First-principles data

freestanding ZrO2 membrane with (001) faces and 6 cation layers, derived from the tetragonal P42/nmc polymorph, indexing cell 3.6 Å × 3.6 Å × 5.2 Å, HCl uptake of 2 per 26 Å² per side | r2SCAN+rVV10 (remark: not checked against measurements) | average cation Bader charge in cation layer 1 from the surface (averaged over both surfaces) 2.64 e | average cation Bader charge in cation layer 2 from the surface (averaged over both surfaces) 2.69 e | average cation Bader charge in cation layer 3 from the surface (averaged over both surfaces) 2.68 e